Relaxed structures from a DFT study of N on O's site near the interface of amorphous HfO2 on amorphous InGaZn4O7

They can include metastable forms and reference structures, such as a clean host or a free molecule. Learned potentials proposed many of the starting structures, and made any amorphous part.

A periodic cell (Ga22Hf80In22NO313Zn88, charge +5), relaxed in HSE06:
526
Lattice="11 11 0 -11 11 0 0 0 26.5684" pbc="T T T"
O -3.895 11.547 0.002
O -5.908 13.91 0.033
O 4.332 8.597 0.088
Zn 10.208 11.416 0.127
O 2.879 6.46 0.633
O -0.101 7.06 0.559
O -0.203 18.103 0.59
O 9.6 9.628 0.655
In 1.416 2.471 0.799
In 1.463 13.511 0.833
O 3.012 17.453 0.815
O 6.693 8.929 0.944
O -1.36 9.477 0.931
Zn 0.084 10.798 1.039
Zn -3.708 7.123 1.149
O -4.592 9.139 1.075
Zn -3.63 18.11 1.135
O -4.769 5.508 1.303
O 1.832 9.971 1.328
Zn -4.663 12.996 1.264
O 1.326 4.432 1.389
Zn 2.8 8.351 1.413
Zn 5.805 12.824 1.435
O -4.826 16.57 1.422
O 5.158 10.978 1.516
O 1.257 15.464 1.46
O -8.894 9.672 1.615
In 7.844 10.491 1.639
In -3.026 10.436 1.689
O -0.28 1.646 1.783
Zn 4.388 6.069 1.94
O -0.137 12.573 2.035
Zn 3.289 11.034 2.104
Zn -7.653 11.128 2.137
Zn 4.476 16.696 2.067
Zn 2.845 18.995 2.088
Zn -0.873 19.079 2.134
Zn -0.865 7.884 2.203
O 7.742 12.455 2.311
O -3.123 12.365 2.422
O -8.407 12.841 2.428
O 2.619 12.841 2.448
Zn 5.461 9.121 2.537
O 5.283 14.343 2.522
Ga -1.735 2.378 2.706
O -2.118 4.14 2.694
Zn -4.08 4.325 2.724
O -5.449 13.992 2.708
O -2.111 15.105 2.704
O -2.641 7.299 2.782
Ga -1.656 13.362 2.84
Zn -4.107 15.376 2.786
O -2.542 18.291 2.796
O 4.142 7.8 2.863
O -6.559 7.51 3.038
Zn -5.328 8.873 2.972
Zn 1.465 5.16 3.135
Zn 1.444 16.062 3.24
Zn 0.946 1.859 3.647
O 3.48 5.372 3.563
O 0.105 6.502 3.614
O 7.017 9.918 3.589
O -3.924 9.973 3.665
Zn 1.002 12.779 3.709
In -7.238 14.208 3.68
O 3.411 16.294 3.69
O 0.157 17.439 3.686
O -6.832 10.443 3.765
In 3.713 14.117 3.792
O -0.723 9.168 3.942
O -0.656 20.148 3.852
O 3.961 10.574 3.977
In -1.99 5.736 4.121
In -1.924 16.715 4.116
O 1.734 3.523 4.344
O -0.966 1.838 4.396
Zn 5.763 11.21 4.389
Zn -5.149 11.362 4.42
O 2.276 19.289 4.391
Zn 8.211 8.67 4.465
O 1.709 14.441 4.479
O -3.918 4.878 4.629
Ga 3.599 6.987 4.628
O 2.19 8.331 4.588
Zn 10.178 10.908 4.638
O -1.007 12.866 4.556
Zn -2.67 8.814 4.681
O -3.876 15.862 4.667
Ga 0.463 18.916 4.727
Ga 0.415 7.92 4.764
Zn -0.782 10.939 4.782
Ga 3.632 17.832 4.79
Ga -8.161 9.987 5.019
O -9.586 11.289 4.994
O 5.064 13.049 5.019
O 1.289 11.282 5.116
O -6.043 13.057 5.074
Ga 2.748 10.003 5.168
Zn -4.647 14.349 5.516
Zn 6.412 14.345 5.511
O -2.685 7.179 5.686
O 5.079 7.37 5.656
O -2.68 18.182 5.67
Zn 1.074 4.663 5.849
O -0.93 4.943 5.815
O -5.913 7.341 5.783
Zn 1.053 15.657 5.924
O -0.934 15.957 5.867
Zn -1.385 3.04 6.048
O 8.936 10.38 6.029
Zn -4.432 6.114 6.143
O -2.082 10.344 6.115
Zn -1.422 14.07 6.133
Zn -4.452 17.137 6.105
O 2.434 6.066 6.198
O 2.444 17.072 6.255
O 6.035 10.83 6.367
O -4.951 10.856 6.367
O 0.169 18.925 6.528
Ga 1.249 1.312 6.578
O 0.115 7.89 6.569
Zn 5.38 8.958 6.726
O -7.644 9.539 6.748
Ga 1.202 12.365 6.657
O -3.217 13.395 6.728
O 7.829 13.381 6.669
Zn -5.613 8.985 6.768
Zn -6.291 12.301 6.827
Zn 4.706 12.295 6.771
O 0.513 2.96 6.855
O 3.318 9.473 6.874
Ga -3.269 11.493 6.949
Ga 7.729 11.479 6.888
O -5.63 15.492 6.898
O 5.361 15.458 6.894
O 0.485 14.005 6.968
In -1.499 6.536 7.321
In -1.51 17.553 7.321
Zn -0.76 20.556 7.299
Zn -0.707 9.544 7.405
O -8.12 12.124 7.395
O 2.876 12.111 7.375
Zn 3.714 5.279 7.486
Zn 2.021 7.664 7.531
O 0.152 0.288 7.65
Zn 3.745 16.265 7.556
Zn 1.986 18.616 7.589
O 0.072 11.347 7.703
O -3.362 5.509 7.96
O -3.352 16.52 7.979
O -4.621 8.337 8.349
O 6.37 8.324 8.329
Ga -8.29 10.46 8.414
In -4.414 14.665 8.441
In 6.578 14.654 8.443
Ga 2.687 10.454 8.453
O -5.739 13.022 8.544
O 5.259 13.005 8.507
Zn 0.666 3.851 8.676
O -0.318 5.52 8.719
O -1.584 8.371 8.738
O 7.745 11.248 8.701
O -0.292 16.575 8.738
O -1.563 19.39 8.682
O 3.478 6.898 8.833
O 1.419 9.127 8.781
O -3.268 11.257 8.753
Zn 0.658 14.88 8.764
O 1.513 20.095 8.796
O 2.626 4.145 8.877
O 2.631 15.148 8.909
O 3.493 17.883 8.857
Zn 3.339 13.349 9.215
Zn -7.67 13.355 9.227
Ga 0.292 0.905 9.4
Zn -6.34 8.339 9.444
Zn 4.658 8.342 9.428
O -6.761 10.241 9.529
Ga 0.266 11.921 9.457
In -4.225 6.448 9.594
O 4.221 10.242 9.562
Zn -5.205 11.511 9.608
Zn 5.798 11.489 9.558
In -4.236 17.445 9.607
In 7.739 9.331 9.747
O -0.23 2.571 9.831
In -3.265 9.337 9.785
O -8.911 11.756 9.803
O 2.076 11.771 9.804
O -0.241 13.59 9.898
O -5.647 15.906 10.015
O 5.364 15.904 10.012
In -0.052 19.927 10.227
In -0.073 8.928 10.283
O 10.165 10.856 10.345
In 3.301 5.501 10.436
O -0.854 10.865 10.399
Zn -2.725 12.384 10.436
Zn 8.285 12.371 10.387
O -3.622 14.145 10.412
O 7.378 14.13 10.393
Ga -0.698 5.891 10.45
In 3.316 16.492 10.472
Ga -0.698 16.911 10.476
O -4.901 7.978 10.83
O 6.089 7.99 10.824
O -2.547 6.112 10.862
O -2.549 17.116 10.872
O 0.553 7.113 11.015
O 0.553 18.138 11.026
O -4.046 10.984 11.102
O 6.96 10.978 11.052
O -6.946 13.113 11.072
O 4.046 13.13 11.061
Zn -5.426 14.368 11.367
Zn 5.577 14.354 11.366
O -2.05 19.85 11.435
O -2.059 8.855 11.479
In -7.616 11.012 11.498
In 3.383 11.024 11.496
Zn -2.56 4.272 11.635
O -0.558 4.55 11.727
Zn -2.559 15.28 11.659
Zn -0.183 2.619 11.799
O -0.556 15.574 11.756
O -9.344 9.84 11.906
O 1.65 9.836 11.897
Zn -0.197 13.638 11.859
O 3.729 6.924 12.038
O 2.3 4.618 12.084
Zn 2.086 7.972 12.076
O 2.294 15.617 12.107
O 3.728 17.922 12.051
Zn 2.084 18.978 12.095
Zn -1.648 10.63 12.221
Zn 9.386 10.62 12.174
O 9.104 12.625 12.244
O -1.907 12.636 12.289
Zn -2.732 7.379 12.524
Ga -5.818 7.983 12.499
Ga 5.178 7.988 12.505
O -6.274 9.752 12.513
O 4.732 9.77 12.519
Zn -8.239 13.685 12.467
Zn 2.749 13.686 12.481
Zn -2.71 18.391 12.52
Zn -4.659 10.815 12.948
Zn 6.369 10.812 12.901
O 1.009 1.83 13.135
Zn 0.559 5.526 13.058
Zn 0.555 16.534 13.099
O 1.004 12.831 13.166
O -5.845 15.054 13.155
O 5.148 15.055 13.152
O -4.507 7.084 13.444
O 6.509 7.07 13.422
Zn 1.029 10.838 13.546
O -7.242 11.955 13.481
O 3.749 11.98 13.453
O -2.828 4.137 13.561
Zn 3.512 5.176 13.586
Zn -9.954 10.836 13.552
O -2.813 15.14 13.588
Zn 3.502 16.176 13.605
O 1.367 7.254 13.706
O 6.538 12.644 13.724
O 1.385 18.261 13.733
O -4.464 12.648 13.771
Ga -2.742 13.305 13.843
Ga 8.263 13.299 13.796
O -0.797 21.036 13.823
O -1.472 6.697 13.856
O -0.808 10.04 13.859
O -1.452 17.695 13.863
Zn -4.528 5.116 14.024
Zn -4.518 16.107 14.028
Zn -0.308 8.178 14.304
O 7.171 9.631 14.261
O -3.857 9.65 14.319
Zn -0.292 19.184 14.31
O 2.992 3.246 14.425
O 2.989 14.244 14.456
Zn 4.047 10.364 14.637
O -0.036 4.374 14.665
O 4.472 8.373 14.729
Zn -6.966 10.371 14.692
Hf -6.163 13.291 14.7
Hf 4.841 13.295 14.671
O -0.025 15.367 14.702
O -6.545 8.399 14.794
O -8.949 10.013 15.044
O 2.07 10.012 15.006
Hf 1.154 2.837 15.055
O 9.257 12.54 15.129
Hf 1.155 13.817 15.104
O -1.752 12.537 15.17
Hf -1.739 5.324 15.345
Hf 2.522 7.858 15.349
Hf 8.746 10.391 15.341
O 3.118 5.927 15.367
Hf -2.262 10.388 15.388
Hf -1.719 16.331 15.37
O 3.12 16.922 15.378
Hf 2.516 18.854 15.403
Hf -4.517 7.93 15.522
Hf 6.504 7.923 15.475
O -3.747 5.975 15.638
O -3.725 16.973 15.639
O 4.787 11.77 16.027
O -5.807 14.875 15.987
O 5.196 14.869 15.983
O 0.605 7.923 16.101
O -2.547 8.402 16.111
O -6.212 11.777 16.077
O 0.594 18.891 16.121
O -2.535 19.4 16.079
O -2.792 3.822 16.231
O 0.783 1.348 16.266
O 0.761 12.31 16.277
O -2.764 14.822 16.259
O -0.717 21.04 16.548
O -0.727 10.039 16.601
O 7.559 11.466 16.58
O -3.422 11.464 16.654
O 1.936 3.591 16.817
O 1.95 14.534 16.867
O -5.714 6.538 17.035
O 5.294 6.531 16.997
O 5.879 9.108 17.003
Hf -9.723 10.415 17.019
Hf 1.301 10.382 16.993
Hf 3.502 4.87 17.069
O -1.223 6.068 17.142
O -5.132 9.094 17.077
Hf 3.502 15.818 17.055
O -8.169 8.81 17.234
O 2.87 8.79 17.167
Hf -2.197 13.107 17.218
Hf 8.765 13.102 17.174
O -1.22 17.064 17.187
Hf -4.391 4.72 17.374
Hf -0.922 8.08 17.418
Hf -4.367 15.725 17.377
Hf -0.943 19.089 17.41
Hf -5.145 11.078 17.716
Hf 5.844 11.082 17.663
O -0.771 3.548 18.058
O -0.732 14.516 18.097
Hf -6.576 7.945 18.214
Hf 4.462 7.961 18.151
O -0.927 1.023 18.321
Hf 0.944 2.352 18.299
O 2.092 11.636 18.302
O -3.711 13.849 18.335
O 7.231 13.82 18.275
O 2.998 6.281 18.44
O -8.991 11.677 18.367
O -0.895 12.01 18.383
Hf 0.979 13.273 18.388
O 2.964 17.242 18.379
O 4.889 15.245 18.493
O -6.093 15.269 18.469
O 0.372 9.329 18.619
O 0.284 20.399 18.627
O -3.335 5.87 18.773
O -3.339 16.839 18.808
O -2.232 8.641 18.946
O 4.695 9.894 18.944
O -2.274 19.654 18.911
O -6.313 9.892 19.005
O 7.418 11.218 19.048
O -3.585 11.217 19.124
Hf -1.427 5.147 19.177
O -5.879 12.49 19.246
O 5.09 12.496 19.232
Hf -1.445 16.094 19.217
O 2.26 3.771 19.285
O 2.271 14.748 19.336
O 0.261 6.751 19.36
O 0.335 17.863 19.422
Hf -1.701 10.607 19.61
Hf 9.306 10.605 19.563
O 5.561 7.42 19.83
O -5.455 7.391 19.876
Hf -6.826 14.232 20.028
Hf 1.806 5.611 20.137
Hf 4.134 14.208 20.072
Hf 1.853 16.643 20.108
Hf -3.394 7.591 20.215
Hf 7.125 12.951 20.25
Hf -3.372 18.624 20.244
O -2.455 3.642 20.346
Hf -3.83 12.984 20.329
Hf 1.055 19.712 20.342
O 0.444 2.078 20.389
Hf 1.023 8.723 20.387
O -2.368 14.628 20.433
O 0.622 12.93 20.471
Hf 4.323 10.948 20.558
Hf -6.673 10.965 20.597
O 2.383 10.214 20.684
O -8.623 10.262 20.72
O 2.746 18.545 20.674
O -0.167 4.653 20.81
O 2.626 7.485 20.84
O -0.063 15.654 20.759
O -2.072 12.115 20.908
O 8.899 12.101 20.875
O -1.987 17.424 20.949
O -2.073 6.371 20.962
O -0.121 21.351 21.019
O -0.169 10.275 21.058
O -7.716 12.689 21.077
O -5.142 14.405 21.138
O 5.862 14.389 21.127
O 3.314 12.629 21.195
O 3.51 4.872 21.281
O -2.668 9.487 21.321
O 8.33 9.489 21.289
O 3.54 15.976 21.273
O 6.119 11.508 21.444
Hf -1.159 2.772 21.527
O -4.889 11.522 21.504
Hf -0.931 13.69 21.509
Hf -9.549 11.904 21.553
Hf -6.377 7.359 21.734
Hf 4.66 7.36 21.687
Hf 1.554 11.695 21.83
O -6.257 9.404 21.916
O 4.715 9.415 21.881
O -4.291 7.883 22.128
O -0.054 7.868 22.051
O 6.692 7.933 22.119
O 0.079 19.101 22.11
O 1.353 5.752 22.397
O 1.346 16.916 22.427
Hf -0.831 5.89 22.481
Hf -0.822 16.79 22.481
Hf -4.284 9.94 22.559
O 5.689 5.871 22.683
Hf 6.608 9.986 22.66
O 7.878 13.551 22.738
O -5.306 5.867 22.776
Hf 9.845 9.875 22.802
O -3.27 13.463 22.763
O 1.722 2.847 22.903
Hf -1.056 9.818 22.907
O -0.198 12.119 22.944
O 1.664 14.164 22.928
O -0.059 0.965 23.002
Hf 6.469 15.025 22.958
Hf -4.515 15.062 22.994
Hf 2.828 4.435 23.144
O 1.389 9.671 23.082
O -8.935 9.76 23.181
O -0.767 14.871 23.189
Hf 2.864 15.592 23.175
O -0.713 3.791 23.275
O 3.576 7.349 23.413
Hf 1.562 7.621 23.411
O -2.784 16.442 23.431
O -2.715 5.464 23.493
O 3.476 18.362 23.495
O -2.739 10.813 23.636
O 8.261 10.883 23.559
O -8.062 11.592 23.577
O 4.59 14.453 23.645
Hf 1.382 18.635 23.64
O -2.094 8.166 23.747
O -6.415 14.454 23.747
O 2.328 11.9 23.795
O -2.232 19.274 23.771
N -8.301 10.444 23.971
Hf -3.893 7.066 24.083
Hf 7.076 7.075 24.072
O 5.737 11.624 24.258
O -4.757 8.981 24.444
Hf 0.41 2.382 24.468
O -0.037 6.655 24.502
O 6.072 8.914 24.469
O -5.359 11.699 24.491
Hf 0.488 13.417 24.499
O -0.182 17.588 24.493
O -0.06 20.388 24.492
Hf -3.236 12.521 24.586
Hf 7.661 12.452 24.661
O 2.462 5.553 24.83
Zn -1.895 4.194 24.913
O -0.331 9.73 24.881
Hf 4.017 12.834 24.853
Zn -1.883 15.15 24.92
O 2.417 16.593 24.93
O 7.247 14.538 25.02
O -3.838 14.571 25.026
Hf 1.784 10.376 25.062
Hf -6.807 13.024 25.17
O -1.493 13.077 25.155
O -1.416 1.706 25.324
O -5.405 6.181 25.343
O 5.586 6.175 25.281
O 2.038 8.325 25.269
O 2.293 2.764 25.451
Hf 3.852 7.121 25.465
Hf 3.825 18.022 25.544
Hf -1.142 8.068 25.648
O 2.363 13.873 25.551
Hf -1.223 19.101 25.608
O 1.844 19.075 25.585
O -0.037 15.104 25.739
O -0.095 4.012 25.757
O 3.649 10.992 25.753
Hf -5.347 10.156 25.942
O -2.857 17.967 25.895
O -2.912 7.189 25.963
Hf 5.534 10.138 26.057
O -9.941 11.637 26.064
O 0.787 11.89 26.059
O -6.915 8.892 26.209
Hf -8.769 9.951 26.251
O 7.266 11.34 26.328
O 5.091 13.602 26.346
Zn 5.941 15.377 26.271
Zn -4.956 15.589 26.293
Hf 1.05 5.621 26.351
Hf 0.996 16.666 26.445
O -7.113 11.332 26.561
